[HSE06@PBE] strontium hydride bromide(100) slab [P4/nmm, no. 129], 10.5 Å film: electron affinity = 1.27 eV
[DFT-PBEsol] BiIr2NbS8, neutral Va_Ir (site 2 of 2) in a sheet, 36-atom cell: ionization energy = 5.55 eV
[DFT-PBEsol] vanadium(IV) selenide, Nb_V in a sheet, under +1.5% of biaxial strain in its plane, 8.33% Nb (remark: not the ground state): electronic DOS in a window of about ±0.4 eV centered on the Fermi energy = 0.587 states/eV per atom, near-E_F spin polarization = -1.64 %
[DFT-PBE] In2GaAlN4(010) slab [Cm, no. 8], 6.7 Å film: average nearest-neighbor distance = 1.939 Å, film thickness measured between the outermost atomic centers = 5.336 Å, min. internuclear distance = 1.817 Å
[DFT-PBE] In4GaSb5 [Cm], (010) surface, 4.6 Å film: ionization energy = 4.81 eV
[DFT-r2SCAN] SiGe [Amm2], neutral Ge vacancy (next to 2 Ge and 2 Si), under -1.2% of biaxial strain in the (100) plane ({110} on the underlying cubic axes), 32-atom cell, Ge-rich (remark: doubtful: it includes the strain energy of another functional's geometry): energy of formation = 3.58 eV
[DFT-PBE] CoNi3Si4 [Pm, no. 6] (remark: doubtful: it includes the strain energy of another functional's geometry): formation energy per atom = -0.49 eV per atom
[DFT-PBE] GaAlP2 [P3m1]: unit cell dimension a = 3.884 Å, c-axis length = 6.389 Å
[PET-OMAD-S (machine-learned potential)] Mg3Zn4S3Se4 [Imm2, no. 44]: polycrystalline shear modulus in the Voigt-Reuss-Hill approximation = 22.51 GPa, Hill-averaged Young's modulus = 59.95 GPa
[DFT-PBEsol] HfIr3, (111) film, about 9 Å thick, with V for the outermost Hf: average nearest-neighbor distance = 2.606 Å, vertical distance between the top and bottom atoms = 6.588 Å, nearest-neighbour distance from a substitution site to the rest of the slab = 2.532 Å
[DFT-PBE] HfNbCN [R3m, no. 160]: electronic DOS in a window of about ±0.2 eV centered on the Fermi energy = 0.338 states/eV per atom, Fermi-surface average of v_F = 6.561 10⁵ m/s
[DFT-PBEsol] RuCoSi2(110) slab [P4/mmm, no. 123], 8.1 Å film: E_surf = 1.38 J m⁻²
[DFT (LDA)] Mg5Ge [R32, no. 155], neutral Va_Mg (next to 2 Ge and 10 Mg), 24-atom cell, Mg-rich (remark: doubtful): energy of formation = 0.66 eV
[DFT-PBE] BaNb2V2O11 [R-3m, no. 166], neutral Va_V, 32-atom cell (remark: doubtful: the moment doesn't fit the electron count, so bands are partly filled on this k-mesh): net magnetic moment of the simulation cell (spin only) = 4.705 μ_B, maximum spin magnetic moment on a single atom = 1.272 μ_B
[DFT-PBE] MnZnTe2 [Pnnm, no. 58]: net magnetic moment μ = 0.82 μB/atom
[MEAM (force field)] beta-cobalt metal(110) slab, 3.7 Å film: E_surf = 2.26 J m⁻²; vs measured: Co (Fm-3m): mean surface energy 2.282 J/m² (high temperature, near melting point)
[rev-vdW-DF2] ordered TaS0.5Se1.5 [Pm, no. 6] (remark: doubtful: it includes the strain energy of another functional's geometry): formation energy per atom = -0.93 eV per atom
[DFT (LDA)] ordered HfS0.5Se1.5 [Pm, no. 6], freestanding sheet, 1 layer: ionization energy = 5.85 eV
[DFT-r2SCAN] Zr8CN7 [P-1, no. 2], neutral C_i, 32-atom cell: electronic DOS in a window of about ±0.4 eV centered on the Fermi energy = 0.293 states/eV per atom
[PBE0@PBE] B4 magnesium monosulfide: theoretical band gap E_g = 5.11 eV
[DFT-PBEsol] FeB-type zirconium monogermanide(100) slab, 10.5 Å film: electronic DOS in a window of about ±0.2 eV centered on the Fermi energy = 0.567 states/eV per atom
[WC] GeSi2N4 [P21/m], (010) surface, 4.4 Å film: electron affinity = 5.15 eV
[DFT-HSE06] Ge5SSe2Te2 [Cm], (010) surface, 8.0 Å film: theoretical band gap E_g = 0.90 eV
[DFT-PBE] MgCd2ZnS2O2 [Amm2]: cell volume per atom = 19.6 A^3/atom